| Formula | Space group | Case | Functional | Remark | Result |
|---|---|---|---|---|---|
| ZnMoNb2 | #123 | uniaxial [110] strain of -1.5% | rSCAN | - | average DOS within approximately ±0.2 eV of the Fermi level 0.454 states/eV per atom |
| LuScZnIn | I4/mmm | +3% biaxial strain in the (110) plane | HSE06 hybrid DFT | - | average DOS within approximately ±0.2 eV of the Fermi level 0.529 states/eV per atom; strain energy Es 9.940 meV/atom; mean in-plane stress (negative in compression) 2.425 GPa |
| Au5Sn | R32 | -0.75% uniaxial strain along [0001] | DFT (PBEsol) | - | average DOS within approximately ±0.2 eV of the Fermi level 0.280 states/eV per atom |
| TiNbTa2N4 | #25 | constrained to the Ta2NbVN4 lattice | DFT (PBEsol) | - | average DOS within approximately ±0.2 eV of the Fermi level 0.429 states/eV per atom |
| Si7C | P-4m2 | -2.4% biaxial strain in the (110) plane, other dimensions held | DFT (PBEsol) | - | average DOS within approximately ±0.2 eV of the Fermi level 0.070 states/eV per atom; strain energy Es 16.50 meV/atom; mean in-plane stress (negative in compression) -6.647 GPa |
| MoZrTa2C4 | #47 | - | HSE06 hybrid DFT | - | average DOS within approximately ±0.2 eV of the Fermi level 0.269 states/eV per atom |
| FeNb5 | #123 | - | r2SCAN+rVV10 | - | average DOS within approximately ±0.2 eV of the Fermi level 1.003 states/eV per atom; electron spin polarization in an energy window around EF 9.84 %; largest single-site spin moment (m_max) 2.060 Bohr magnetons |
| MoCo | #221 | - | DFT (PBEsol) | not the ground state | average DOS within approximately ±0.2 eV of the Fermi level 1.744 states/eV per atom; electron spin polarization in an energy window around EF -31.47 %; largest single-site spin moment (m_max) 1.401 Bohr magnetons |